Relaxed structures from a DFT study of As substituting for Si at the coincidence interface of C54 TiSi2(001) with N-terminated TiN(111)

They can include metastable forms and reference structures, such as a clean host or a free molecule. Learned potentials proposed many of the starting structures, and made any amorphous part.

A periodic cell (N76Si80Ti97), relaxed in r2SCAN with the first 59 atoms held:
253
Lattice="11.873 4.1324 0 2.3153 12.3972 0 0.3063 0.0938 21.0042" pbc="T T T"
Ti 1.578 0.713 17.341
Ti 7.681 5.336 17.333
Ti 9.275 7.725 17.336
Ti 6.421 7.929 17.324
Ti 3.5 8.15 17.324
Ti 5.175 10.5 17.3
Ti 6.746 12.921 17.267
Ti 6.043 2.951 17.36
Ti 3.167 3.127 17.389
Ti 10.599 5.1 17.385
Ti 4.798 5.538 17.368
Ti 1.856 5.755 17.435
Ti 12.162 7.48 17.368
Ti 10.864 10.109 17.398
Ti 7.993 10.312 17.367
Ti 2.295 10.737 17.427
Ti 12.488 12.507 17.434
Ti 9.603 12.75 17.401
Ti 11.27 15.127 17.386
N 4.554 2.164 18.408
N 10.671 6.753 18.432
N 7.794 7.007 18.414
N 2.052 7.411 18.446
N 1.678 2.338 18.463
N 6.182 4.607 18.523
N 6.521 9.55 18.486
N 5.36 12.186 18.52
N 9.073 4.479 18.644
N 9.327 9.389 18.632
N 3.772 9.729 18.599
N 10.901 11.841 18.568
N 8.017 12.063 18.587
N 9.78 14.42 18.577
N 14.333 16.489 18.624
N 12.162 9.112 18.674
N 12.675 14.261 18.685
N 3.288 4.793 19.037
N 4.884 7.175 19.005
Ti 4.228 11.303 19.947
Si 6.691 12.444 19.869
Si 4.202 8.616 19.964
Ti 9.151 11.1 19.983
Si 9.044 5.598 20.117
Ti 6.818 7.095 20.14
Ti 11.35 15.359 20.13
Si 1.913 1.937 20.195
Ti 4.386 2.995 20.168
Si 6.701 4.378 20.225
Si 4.327 5.831 20.167
Ti 11.506 7.205 20.189
Si 9.211 8.439 20.199
Si 6.61 9.917 20.213
Si 9.079 14.273 20.209
Si 11.72 4.642 20.271
Ti 1.909 7.104 20.342
Si 11.635 9.757 20.302
Si 11.436 12.152 20.262
Si 13.279 13.705 20.264
Si 2.072 4.324 20.4
Ti 2.79 9.052 1.2
Ti 7.585 9.052 1.249
Si 7.555 11.812 1.22
Ti 5.239 13.243 1.174
Ti 9.975 4.935 1.285
Ti 5.226 4.979 1.307
Si 5.191 7.697 1.303
Si 9.973 10.425 1.343
Si 5.207 10.565 1.268
Si 2.756 11.768 1.274
Ti 9.937 13.19 1.272
Si 12.343 14.667 1.335
Si 5.273 2.238 1.401
Si 0.556 2.254 1.415
Si 7.548 3.537 1.369
Si 2.883 3.578 1.403
Si 2.924 6.314 1.365
Si 7.68 6.345 1.366
Si 9.939 7.637 1.385
Ti 12.392 9.076 1.46
Si 12.279 11.75 1.504
Si 2.81 7.687 3.444
Ti 5.226 9.104 3.392
Si 2.886 10.468 3.413
Si 7.642 10.478 3.355
Si 5.154 11.854 3.364
Ti 0.5 0.79 3.451
Si 2.904 2.192 3.454
Si 5.175 3.548 3.505
Si 9.915 3.552 3.485
Ti 7.595 4.94 3.513
Ti 2.847 4.959 3.523
Si 10.017 6.33 3.483
Si 5.264 6.38 3.476
Si 7.597 7.661 3.455
Si 12.309 7.657 3.545
Ti 9.999 9.054 3.49
Si 9.966 11.783 3.485
Ti 7.561 13.197 3.469
Ti 12.317 13.24 3.484
Si 9.961 14.608 3.491
Si 12.398 10.491 3.578
Si 6.456 8.412 5.516
Si 1.819 8.591 5.522
Si 4.03 9.789 5.536
Si 8.772 9.794 5.537
Ti 6.433 11.193 5.468
Si 4.082 12.533 5.542
Si 3.955 1.48 5.636
Ti 1.636 2.829 5.636
Si 8.819 4.249 5.64
Si 11.127 5.469 5.563
Si 6.326 5.577 5.635
Si 8.824 12.546 5.598
Ti 13.522 15.265 5.611
Ti 6.382 2.875 5.702
Si 4.029 4.268 5.681
Si 1.563 5.471 5.653
Ti 8.822 6.986 5.671
Ti 4.021 7.06 5.667
Si 11.202 8.483 5.656
Ti 11.185 11.095 5.737
Si 11.116 13.869 5.655
Si 11.095 6.859 7.502
Si 1.758 7.22 7.451
Si 6.334 9.797 7.525
Si 8.423 8.546 7.616
Si 11.257 4.167 7.738
Ti 6.36 7.045 7.707
Ti 8.758 11.069 7.714
Ti 4.027 11.215 7.669
Si 4.634 2.937 7.778
Si 8.749 5.53 7.846
Si 3.772 5.722 7.795
Si 11.056 12.604 7.779
Si 8.832 13.767 7.82
Ti 11.125 15.264 7.824
Si 2.343 1.528 7.888
Si 1.714 3.994 7.878
Si 6.613 4.428 7.894
Si 4.297 8.583 7.866
Si 6.432 12.2 7.854
Si 13.451 14.02 7.865
Si 11.466 10.242 8.32
Si 9.631 9.302 9.506
Si 8.102 7.019 9.552
Si 3.251 9.758 9.575
Ti 1.885 5.795 9.824
Si 7.418 10.86 9.827
Si 5.765 8.207 9.851
Si 3.898 12.298 9.933
Ti 12.574 12.54 9.898
Ti 6.103 2.909 10.007
Ti 3.177 3.079 9.955
Ti 10.481 5.116 9.951
Ti 4.981 5.545 9.998
Ti 12.1 7.59 9.964
Ti 9.681 12.634 9.992
Si 11.333 15.138 10.276
N 6.548 9.562 10.77
N 12.021 4.203 11.024
N 3.345 4.84 11.018
N 4.575 2.217 11.11
N 1.666 2.483 11.13
N 10.699 6.741 11.121
N 5.003 7.241 11.122
N 2.007 7.419 11.094
N 12.33 9.15 11.139
N 8.101 11.914 11.099
N 9.839 14.386 11.149
N 9.121 4.285 11.202
N 6.225 4.571 11.164
N 7.849 6.978 11.245
N 9.407 9.379 11.226
N 11.028 11.82 11.177
N 5.141 12.213 11.177
N 12.547 14.193 11.206
N 3.605 9.796 11.271
Ti 3.072 1.505 12.295
Ti 9.258 6.028 12.343
Ti 3.362 6.512 12.265
Ti 10.827 8.41 12.334
Ti 2.096 9.042 12.345
Ti 12.34 10.809 12.304
Ti 6.566 11.32 12.331
Ti 8.199 13.653 12.32
Ti 7.534 3.681 12.408
Ti 4.669 3.913 12.396
Ti 1.875 4.14 12.359
Ti 12.138 5.86 12.352
Ti 6.342 6.217 12.393
Ti 7.929 8.651 12.357
Ti 4.984 8.866 12.4
Ti 9.544 11.032 12.376
Ti 3.718 11.473 12.429
Ti 11.095 13.422 12.478
Ti 12.832 15.804 12.457
N 1.57 0.765 13.632
N 6.056 2.926 13.616
N 3.176 3.154 13.624
N 10.602 5.103 13.617
N 7.712 5.312 13.635
N 4.786 5.554 13.611
N 1.912 5.78 13.616
N 12.2 7.517 13.611
N 9.301 7.71 13.603
N 6.41 7.928 13.594
N 3.511 8.135 13.602
N 10.902 10.095 13.637
N 8.002 10.318 13.575
N 5.134 10.531 13.603
N 12.502 12.479 13.645
N 9.607 12.709 13.635
N 6.735 12.937 13.592
N 2.26 10.716 13.663
N 11.277 15.109 13.671
Ti 4.558 2.222 14.839
Ti 7.77 6.979 14.842
Ti 4.918 7.189 14.841
Ti 6.518 9.587 14.849
Ti 8.142 11.961 14.829
Ti 5.241 12.191 14.83
Ti 1.674 2.438 14.877
Ti 11.928 4.155 14.916
Ti 9.077 4.374 14.882
Ti 6.177 4.588 14.916
Ti 3.307 4.827 14.892
Ti 10.67 6.759 14.87
Ti 2.031 7.401 14.912
Ti 12.286 9.164 14.882
Ti 9.398 9.389 14.857
Ti 3.634 9.823 14.864
Ti 11.019 11.77 14.933
Ti 12.655 14.158 14.916
Ti 9.766 14.385 14.887
N 6.641 11.251 16.05
N 3.059 1.49 16.077
N 7.574 3.647 16.124
N 4.665 3.878 16.125
N 1.798 4.101 16.134
N 12.068 5.822 16.114
N 9.185 6.046 16.119
N 6.273 6.251 16.113
N 3.402 6.468 16.147
N 10.786 8.456 16.108
N 7.892 8.651 16.079
N 5.022 8.844 16.073
N 9.498 11.056 16.145
N 3.77 11.461 16.126
N 8.257 13.669 16.079
N 2.136 9.073 16.153
N 12.396 10.827 16.166
N 11.129 13.448 16.157
N 12.771 15.819 16.156

A periodic cell (AsN76Si79Ti97), relaxed in r2SCAN with the first 59 atoms held:
253
Lattice="11.873 4.1324 0 2.3153 12.3972 0 0.3063 0.0938 21.0042" pbc="T T T"
Ti 1.578 0.713 17.341
Ti 7.681 5.336 17.333
Ti 9.275 7.725 17.336
Ti 6.421 7.929 17.324
Ti 3.5 8.15 17.324
Ti 5.175 10.5 17.3
Ti 6.746 12.921 17.267
Ti 6.043 2.951 17.36
Ti 3.167 3.127 17.389
Ti 10.599 5.1 17.385
Ti 4.798 5.538 17.368
Ti 1.856 5.755 17.435
Ti 12.162 7.48 17.368
Ti 10.864 10.109 17.398
Ti 7.993 10.312 17.367
Ti 2.295 10.737 17.427
Ti 12.488 12.507 17.434
Ti 9.603 12.75 17.401
Ti 11.27 15.127 17.386
N 4.554 2.164 18.408
N 10.671 6.753 18.432
N 7.794 7.007 18.414
N 2.052 7.411 18.446
N 1.678 2.338 18.463
N 6.182 4.607 18.523
N 6.521 9.55 18.486
N 5.36 12.186 18.52
N 9.073 4.479 18.644
N 9.327 9.389 18.632
N 3.772 9.729 18.599
N 10.901 11.841 18.568
N 8.017 12.063 18.587
N 9.78 14.42 18.577
N 14.333 16.489 18.624
N 12.162 9.112 18.674
N 12.675 14.261 18.685
N 3.288 4.793 19.037
N 4.884 7.175 19.005
Ti 4.228 11.303 19.947
Si 6.691 12.444 19.869
Si 4.202 8.616 19.964
Ti 9.151 11.1 19.983
Si 9.044 5.598 20.117
Ti 6.818 7.095 20.14
Ti 11.35 15.359 20.13
Si 1.913 1.937 20.195
Ti 4.386 2.995 20.168
Si 6.701 4.378 20.225
Si 4.327 5.831 20.167
Ti 11.506 7.205 20.189
Si 9.211 8.439 20.199
Si 6.61 9.917 20.213
Si 9.079 14.273 20.209
Si 11.72 4.642 20.271
Ti 1.909 7.104 20.342
Si 11.635 9.757 20.302
Si 11.436 12.152 20.262
Si 13.279 13.705 20.264
Si 2.072 4.324 20.4
Ti 2.786 9.052 1.196
Si 7.548 11.812 1.226
Ti 5.232 13.236 1.178
Ti 9.969 4.932 1.282
Ti 5.221 4.976 1.302
Si 5.187 7.699 1.3
Ti 7.582 9.055 1.255
Si 9.973 10.425 1.348
Si 5.207 10.563 1.273
Si 2.748 11.763 1.273
Ti 9.93 13.185 1.272
Si 12.336 14.658 1.342
Si 0.546 2.248 1.411
Si 5.266 2.237 1.408
Si 7.54 3.527 1.37
Si 2.882 3.578 1.397
Si 2.921 6.315 1.364
Si 7.676 6.346 1.363
Si 9.936 7.648 1.381
Ti 12.389 9.079 1.456
Si 12.272 11.758 1.507
Si 2.876 2.192 3.441
Si 2.793 7.69 3.437
Ti 5.207 9.099 3.399
Si 2.876 10.465 3.408
Si 7.617 10.485 3.375
Si 5.134 11.846 3.386
Ti 0.481 0.785 3.452
Si 5.146 3.553 3.511
Si 9.891 3.555 3.479
Ti 7.572 4.934 3.508
Ti 2.838 4.955 3.517
Si 9.997 6.337 3.469
Si 5.256 6.373 3.462
Si 7.581 7.662 3.45
Si 12.311 7.651 3.521
Ti 9.991 9.055 3.5
Si 9.945 11.78 3.484
Ti 7.541 13.194 3.482
Ti 12.311 13.235 3.51
Si 9.94 14.594 3.499
Si 12.395 10.489 3.581
Si 11.055 5.443 5.525
Si 6.44 8.408 5.518
Si 4.008 9.794 5.537
Si 8.737 9.796 5.526
Ti 6.411 11.216 5.522
Si 3.911 1.504 5.589
Ti 1.59 2.843 5.642
Si 8.77 4.228 5.643
Si 1.6 5.505 5.641
Si 6.296 5.568 5.63
Ti 4.037 7.09 5.623
Si 1.811 8.533 5.572
Si 11.234 8.459 5.638
Si 8.809 12.539 5.603
Si 4.069 12.57 5.56
Ti 13.492 15.23 5.582
Ti 6.347 2.868 5.703
Si 3.984 4.317 5.726
Ti 8.79 6.965 5.658
Ti 11.161 11.07 5.743
Si 11.084 13.842 5.682
Si 10.88 6.892 7.47
Si 6.34 9.769 7.547
Si 8.403 8.522 7.577
Si 13.282 11.333 7.558
Si 4.543 2.745 7.739
Si 11.125 4.108 7.675
Ti 6.337 7.028 7.707
Ti 8.776 11.032 7.716
Ti 3.971 11.227 7.66
Si 2.2 3.933 7.826
Si 3.687 6.009 7.83
Si 11.054 12.509 7.825
Si 8.894 13.772 7.811
Ti 11.096 15.242 7.83
Si 6.508 4.394 7.89
Si 8.653 5.497 7.861
Si 4.293 8.606 7.856
Si 13.442 14.011 7.866
As 6.371 12.269 7.987
Si 1.198 1.523 8.108
Si 11.391 9.667 8.056
Si 8.111 7.038 9.549
Si 9.576 9.277 9.506
Si 3.253 9.756 9.575
Ti 1.894 5.766 9.831
Ti 12.113 7.569 9.849
Ti 10.516 5.153 9.903
Si 5.761 8.197 9.853
Si 7.47 10.806 9.857
Ti 6.091 2.907 10.002
Ti 3.184 3.05 9.999
Ti 4.965 5.537 9.99
Si 3.896 12.261 9.973
Ti 12.561 12.602 9.951
Ti 9.682 12.655 9.994
Si 11.329 15.165 10.275
N 6.549 9.551 10.782
N 12.023 4.19 11.04
N 3.34 4.826 11.011
N 4.587 2.206 11.132
N 10.723 6.758 11.094
N 5.003 7.233 11.124
N 2 7.418 11.088
N 12.336 9.153 11.13
N 8.106 11.904 11.101
N 1.694 2.479 11.161
N 9.135 4.299 11.199
N 6.224 4.571 11.164
N 7.851 6.979 11.243
N 9.42 9.371 11.226
N 11.037 11.818 11.155
N 5.149 12.203 11.188
N 12.557 14.214 11.204
N 9.841 14.396 11.15
N 3.61 9.793 11.273
Ti 3.082 1.489 12.315
Ti 12.147 5.856 12.34
Ti 9.268 6.028 12.322
Ti 3.364 6.504 12.264
Ti 10.853 8.406 12.305
Ti 12.345 10.814 12.297
Ti 6.575 11.312 12.34
Ti 8.212 13.651 12.326
Ti 7.538 3.683 12.404
Ti 4.67 3.911 12.399
Ti 1.869 4.137 12.354
Ti 6.348 6.216 12.39
Ti 7.938 8.645 12.371
Ti 4.988 8.864 12.403
Ti 2.11 9.04 12.36
Ti 9.561 11.035 12.372
Ti 12.84 15.808 12.448
Ti 3.723 11.464 12.451
Ti 11.103 13.426 12.479
N 1.573 0.764 13.637
N 6.061 2.927 13.617
N 3.179 3.154 13.629
N 10.607 5.105 13.61
N 7.721 5.314 13.629
N 4.79 5.552 13.612
N 1.916 5.777 13.614
N 12.203 7.515 13.606
N 9.311 7.709 13.596
N 6.416 7.923 13.594
N 3.516 8.13 13.606
N 10.907 10.09 13.63
N 8.012 10.315 13.578
N 5.141 10.525 13.609
N 12.506 12.475 13.644
N 9.613 12.709 13.636
N 6.743 12.933 13.6
N 2.26 10.716 13.668
N 11.281 15.111 13.67
Ti 4.565 2.221 14.846
Ti 7.777 6.976 14.842
Ti 4.921 7.187 14.839
Ti 8.146 11.958 14.828
Ti 5.245 12.186 14.835
Ti 1.677 2.438 14.874
Ti 11.931 4.156 14.918
Ti 9.08 4.377 14.878
Ti 6.183 4.588 14.915
Ti 3.312 4.826 14.898
Ti 10.673 6.762 14.865
Ti 2.033 7.399 14.913
Ti 12.288 9.165 14.876
Ti 9.404 9.386 14.856
Ti 6.519 9.582 14.85
Ti 3.638 9.82 14.869
Ti 11.021 11.769 14.931
Ti 12.657 14.155 14.915
Ti 9.772 14.383 14.888
N 3.061 1.489 16.078
N 7.576 3.647 16.123
N 4.668 3.878 16.125
N 1.8 4.101 16.134
N 12.069 5.823 16.113
N 9.188 6.045 16.118
N 6.275 6.25 16.113
N 3.404 6.468 16.147
N 10.789 8.455 16.108
N 7.894 8.651 16.079
N 5.024 8.842 16.075
N 9.501 11.055 16.145
N 6.644 11.249 16.051
N 3.77 11.46 16.128
N 8.26 13.667 16.081
N 2.137 9.073 16.153
N 12.398 10.826 16.166
N 11.132 13.447 16.157
N 12.773 15.819 16.155

A periodic cell (N76Si80Ti97), relaxed in r2SCAN with the first 59 atoms held:
253
Lattice="11.873 4.1324 0 2.3153 12.3972 0 0.3063 0.0938 21.0042" pbc="T T T"
Ti 1.578 0.713 17.341
Ti 7.681 5.336 17.333
Ti 9.275 7.725 17.336
Ti 6.421 7.929 17.324
Ti 3.5 8.15 17.324
Ti 5.175 10.5 17.3
Ti 6.746 12.921 17.267
Ti 6.043 2.951 17.36
Ti 3.167 3.127 17.389
Ti 10.599 5.1 17.385
Ti 4.798 5.538 17.368
Ti 1.856 5.755 17.435
Ti 12.162 7.48 17.368
Ti 10.864 10.109 17.398
Ti 7.993 10.312 17.367
Ti 2.295 10.737 17.427
Ti 12.488 12.507 17.434
Ti 9.603 12.75 17.401
Ti 11.27 15.127 17.386
N 4.554 2.164 18.408
N 10.671 6.753 18.432
N 7.794 7.007 18.414
N 2.052 7.411 18.446
N 1.678 2.338 18.463
N 6.182 4.607 18.523
N 6.521 9.55 18.486
N 5.36 12.186 18.52
N 9.073 4.479 18.644
N 9.327 9.389 18.632
N 3.772 9.729 18.599
N 10.901 11.841 18.568
N 8.017 12.063 18.587
N 9.78 14.42 18.577
N 14.333 16.489 18.624
N 12.162 9.112 18.674
N 12.675 14.261 18.685
N 3.288 4.793 19.037
N 4.884 7.175 19.005
Ti 4.228 11.303 19.947
Si 6.691 12.444 19.869
Si 4.202 8.616 19.964
Ti 9.151 11.1 19.983
Si 9.044 5.598 20.117
Ti 6.818 7.095 20.14
Ti 11.35 15.359 20.13
Si 1.913 1.937 20.195
Ti 4.386 2.995 20.168
Si 6.701 4.378 20.225
Si 4.327 5.831 20.167
Ti 11.506 7.205 20.189
Si 9.211 8.439 20.199
Si 6.61 9.917 20.213
Si 9.079 14.273 20.209
Si 11.72 4.642 20.271
Ti 1.909 7.104 20.342
Si 11.635 9.757 20.302
Si 11.436 12.152 20.262
Si 13.279 13.705 20.264
Si 2.072 4.324 20.4
Ti 2.784 9.05 1.197
Si 7.547 11.81 1.222
Ti 5.232 13.236 1.176
Ti 9.968 4.932 1.284
Ti 5.22 4.974 1.304
Si 5.185 7.696 1.302
Ti 7.58 9.049 1.253
Si 9.971 10.422 1.349
Si 5.204 10.56 1.273
Si 2.747 11.762 1.273
Ti 9.928 13.184 1.272
Si 12.335 14.656 1.343
Si 0.547 2.247 1.412
Si 5.266 2.239 1.407
Si 7.54 3.527 1.373
Si 2.879 3.575 1.399
Si 2.92 6.314 1.368
Si 7.675 6.346 1.369
Si 9.934 7.646 1.382
Ti 12.388 9.078 1.456
Si 12.27 11.757 1.508
Si 2.883 2.19 3.446
Si 2.788 7.69 3.441
Ti 5.205 9.098 3.402
Si 2.872 10.465 3.409
Si 7.615 10.481 3.364
Si 5.126 11.85 3.38
Ti 0.477 0.785 3.453
Si 5.146 3.551 3.514
Si 9.887 3.553 3.481
Ti 7.569 4.934 3.515
Ti 2.837 4.951 3.523
Si 9.992 6.337 3.471
Si 5.255 6.371 3.468
Si 12.308 7.65 3.523
Si 7.571 7.662 3.462
Ti 9.991 9.051 3.505
Si 9.944 11.779 3.484
Ti 7.539 13.193 3.475
Ti 12.307 13.233 3.513
Si 9.936 14.592 3.501
Si 12.392 10.487 3.583
Si 11.052 5.445 5.526
Si 6.433 8.433 5.541
Si 4 9.796 5.539
Si 8.729 9.796 5.519
Ti 6.402 11.201 5.496
Si 3.918 1.453 5.606
Ti 1.593 2.843 5.639
Si 8.766 4.228 5.648
Si 1.591 5.499 5.64
Si 6.29 5.562 5.641
Ti 4.035 7.092 5.626
Si 1.807 8.535 5.58
Si 8.782 12.531 5.601
Si 4.067 12.572 5.569
Ti 13.487 15.231 5.585
Ti 6.346 2.863 5.706
Si 3.979 4.299 5.738
Ti 8.788 6.964 5.666
Si 11.228 8.447 5.652
Ti 11.153 11.064 5.744
Si 11.077 13.84 5.683
Si 10.892 6.863 7.489
Si 8.378 8.534 7.574
Si 6.331 9.857 7.568
Si 13.272 11.314 7.553
Si 4.495 2.613 7.747
Si 11.129 4.122 7.675
Ti 6.33 7.033 7.709
Ti 8.768 11.042 7.71
Ti 3.976 11.235 7.67
Si 2.225 3.933 7.819
Si 3.687 6.012 7.832
Si 11.05 12.51 7.822
Si 8.869 13.739 7.81
Ti 11.082 15.239 7.83
Si 6.48 4.387 7.89
Si 8.628 5.495 7.869
Si 4.313 8.62 7.852
Si 6.382 12.321 7.889
Si 13.431 14.023 7.868
Si 1.282 1.517 8.064
Si 11.366 9.644 8.056
Si 8.114 7.056 9.546
Si 9.523 9.334 9.508
Si 3.245 9.749 9.569
Ti 1.894 5.761 9.832
Si 7.375 10.895 9.812
Ti 10.519 5.145 9.907
Ti 12.139 7.548 9.859
Si 5.766 8.208 9.854
Ti 12.559 12.6 9.946
Ti 6.095 2.907 9.997
Ti 3.19 3.045 9.999
Ti 4.968 5.54 9.993
Si 3.908 12.251 9.966
Ti 9.674 12.643 9.996
Si 11.326 15.163 10.273
N 6.547 9.566 10.777
N 12.029 4.189 11.035
N 3.342 4.827 11.011
N 4.59 2.208 11.136
N 10.727 6.756 11.09
N 5.005 7.236 11.121
N 1.999 7.416 11.086
N 12.337 9.146 11.124
N 8.101 11.912 11.101
N 9.839 14.394 11.149
N 1.696 2.477 11.159
N 9.137 4.298 11.197
N 6.225 4.57 11.164
N 7.851 6.981 11.241
N 9.427 9.37 11.229
N 11.035 11.815 11.153
N 5.153 12.206 11.188
N 12.555 14.212 11.202
N 3.607 9.793 11.267
Ti 3.082 1.489 12.317
Ti 12.147 5.852 12.342
Ti 9.269 6.029 12.32
Ti 3.365 6.506 12.263
Ti 10.855 8.405 12.3
Ti 12.344 10.812 12.295
Ti 6.581 11.307 12.34
Ti 8.211 13.653 12.326
Ti 7.538 3.683 12.403
Ti 4.671 3.912 12.398
Ti 1.871 4.137 12.357
Ti 6.35 6.219 12.389
Ti 7.937 8.65 12.363
Ti 4.989 8.867 12.399
Ti 2.11 9.039 12.357
Ti 9.555 11.036 12.373
Ti 3.724 11.464 12.447
Ti 12.841 15.807 12.447
Ti 11.101 13.425 12.477
N 1.574 0.763 13.637
N 6.062 2.928 13.617
N 3.181 3.154 13.629
N 10.607 5.105 13.609
N 7.722 5.315 13.627
N 4.791 5.554 13.611
N 1.916 5.778 13.613
N 12.203 7.514 13.606
N 9.311 7.709 13.593
N 6.417 7.925 13.592
N 3.516 8.131 13.604
N 10.907 10.089 13.627
N 8.012 10.315 13.578
N 5.141 10.525 13.608
N 12.506 12.475 13.641
N 9.614 12.709 13.637
N 6.744 12.933 13.601
N 2.26 10.716 13.667
N 11.282 15.111 13.668
Ti 4.566 2.223 14.847
Ti 7.777 6.977 14.841
Ti 4.922 7.188 14.837
Ti 6.52 9.582 14.849
Ti 8.146 11.959 14.828
Ti 5.245 12.187 14.835
Ti 1.678 2.438 14.874
Ti 11.932 4.156 14.917
Ti 9.081 4.377 14.876
Ti 6.184 4.589 14.914
Ti 3.312 4.827 14.897
Ti 10.674 6.762 14.864
Ti 2.033 7.399 14.911
Ti 12.289 9.164 14.875
Ti 9.405 9.386 14.853
Ti 3.637 9.82 14.868
Ti 11.022 11.768 14.931
Ti 12.656 14.155 14.914
Ti 9.773 14.383 14.887
N 3.061 1.489 16.078
N 7.577 3.647 16.122
N 4.669 3.879 16.125
N 1.8 4.101 16.133
N 12.069 5.823 16.113
N 9.189 6.046 16.117
N 6.275 6.251 16.112
N 3.404 6.469 16.146
N 10.789 8.455 16.108
N 7.894 8.651 16.079
N 5.025 8.842 16.075
N 9.501 11.054 16.144
N 6.644 11.249 16.051
N 3.77 11.46 16.127
N 8.26 13.667 16.081
N 2.137 9.073 16.153
N 12.398 10.825 16.165
N 11.132 13.447 16.157
N 12.773 15.819 16.154
